Simulation summary

r²SCAN gives BaAuSeF (space group P4/nmm) (remark: without LO-TO splitting) a maximum zone-center phonon frequency (no LO-TO splitting) of 259 cm-1.
SevenNet-0 (machine-learned potential) gives HfFePb2O6 (space group Fm-3m) (remark: without LO-TO splitting) a maximum zone-center phonon frequency (no LO-TO splitting) of 659 cm-1.
PET-OMat-S (machine-learned potential) predicts that monoclinic Pt4Nb3HfSi4 (space group Pm) (remark: without LO-TO splitting) has a maximum zone-center phonon frequency (no LO-TO splitting) of 399 cm-1.
SevenNet-0 (machine-learned potential) gives rhombohedral Ga7Ag2LaCa2 (space group R-3m) (remark: without LO-TO splitting) a maximum zone-center phonon frequency (no LO-TO splitting) of 182 cm-1.
GFN1-xTB (tight binding) gives tetragonal CdNb8 (space group I4/mmm) (remark: without LO-TO splitting) a maximum zone-center phonon frequency (no LO-TO splitting) of 250 cm-1.
PET-OMat-S (machine-learned potential) predicts that rhombohedral Cr2Ti2C3 (space group R-3m) (remark: without LO-TO splitting) has a maximum zone-center phonon frequency (no LO-TO splitting) of 642 cm-1.
PET-OMat-S (machine-learned potential) predicts that Mn6NiBi2 (space group P-62m) (remark: not the ground state; without LO-TO splitting) has a maximum zone-center phonon frequency (no LO-TO splitting) of 253 cm-1.
PET-OMat-S (machine-learned potential) predicts that NaFeSb2O6 (space group R3) (remark: not the ground state; without LO-TO splitting) has a maximum zone-center phonon frequency (no LO-TO splitting) of 665 cm-1.
HSE06 predicts that tetragonal Al4CuPt5 (space group P4/mmm) (remark: without LO-TO splitting) has a maximum zone-center phonon frequency (no LO-TO splitting) of 367 cm-1.
PBEsol predicts that orthorhombic HgMg2S2Te (space group Imm2) (remark: without LO-TO splitting) has a maximum zone-center phonon frequency (no LO-TO splitting) of 333 cm-1.
PET-OMAD-S (machine-learned potential) predicts that tetragonal Hg4SnS2Te3 (space group I4mm) (remark: without LO-TO splitting) has a maximum zone-center phonon frequency (no LO-TO splitting) of 278 cm-1.
PBEsol gives orthorhombic CoLi4N2 (space group Immm) (remark: without LO-TO splitting) a maximum zone-center phonon frequency (no LO-TO splitting) of 790 cm-1.